Computed values

Crystal	Space group	System	Theory	Remark	Result
surface-bound MoNI3 on (001)-oriented, Mo/N-terminated beta-phase Mo2N	-	-	rev-vdW-DF2	the program warned about an electronic state; some starts fell apart, so it may be short-lived	net adsorbate charge (Bader partitioning of the electron density) -1.47 e; change in work function due to adsorption of one adsorbate per 1.08 nm² 0.07 eV; highest harmonic wavenumber of the adsorbate 769 1/cm
gaseous Pd(PF3)2	-	name: bis(trifluorophosphine)palladium	ωB97M-V without VV10//ωB97X-D3(BJ)	not checked against measurements	mean static electronic polarisability 12.2 Å^3
diamond cubic Si	-	titanium interstitial (Ti_i), net spin 2 μB at charge +2 and 3 μB at charge +1	HISS	this level is far from its measurements; such values missed their lab check	vertical optical emission energy, conduction band to defect, charge +2 before capture 1.03 eV; optical ionization energy (vertical) for electron detrapping from charge +1 1.16 eV; vertical emission energy for radiative hole capture at charge state +1 0.26 eV; vertical photoionization energy for hole emission from charge state +2 0.39 eV
zinc selenide ZnSe	F-43m	coherent (111) twin boundary, a rotation twin, under 2% tensile biaxial strain in the plane, repeated every 36 Å	DFT-r2SCAN	not checked against measurements; a shift away from the gap comes only from the repetition	calculated narrowing of the energy gap Eg -0.013 eV; ΔEv relative to the perfect crystal -0.005 eV; conduction band minimum relative to that of the pristine bulk 0.008 eV
zinc-blende InP	F-43m	interstitial Si, charge +2, no free-carrier scattering	r2SCAN + T-matrix and Boltzmann transport	this method missed its lab check on dopants that give free carriers; the defect's scattering is probably a little low	critical defect concentration for a 10% drop in κL at room temperature 3.4e+18 per cm³; critical defect concentration for a 50% drop in κL at room temperature 5.4e+19 per cm³
otherwise H-covered 4H-SiC(11-20)	-	reaction SiHCl3(g) → SiHCl2* + Cl* (dissociative adsorption; SiHCl2 goes to the C atom and Cl to the Si atom) at two bonded surface atoms (bare Si and bare C), 1.07 nm² cell	transition-state theory on rev-vdW-DF2//r2SCAN+rVV10	r2SCAN+rVV10 missed its lab check on barriers	log10 of the number of barrier crossings per second per free site from the gas at 1 Torr, 1100 °C 2.2; log10 of the number of barrier crossings per second per free site from the gas at 1 Torr, 1350 °C 2.1; log10 of the number of barrier crossings per second per free site from the gas at 1 Torr, 1600 °C 2.0; log10 of the surface reaction rate constant in s⁻¹, starting from the adsorbed state, at 1100 °C 11.4; log10 of the surface reaction rate constant in s⁻¹, starting from the adsorbed state, at 1350 °C 11.5
an isolated pair of neutral Se and Mo atoms	-	lowest electronic state found	scalar-relativistic r2SCAN	-	E(HOMO) at a distance of 0.7 Å -3.84 eV; E(HOMO) at a distance of 0.8 Å -3.79 eV; E(HOMO) at a distance of 0.9 Å -3.77 eV; E(HOMO) at a distance of 1 Å -3.77 eV; E(HOMO) at a distance of 1.1 Å -3.60 eV; E(HOMO) at a distance of 1.2 Å -3.36 eV
rutile TiO2 with 1 Al for Ti and 1 Ta for Ti in 8 formula units	-	lowest arrangement found, (110) film clamped to the lattice of SnO2, space group P1	DFT-PBEsol	not checked against measurements; functionals give different space groups; for one orientation of the dopants	calculated band-gap energy 2.10 eV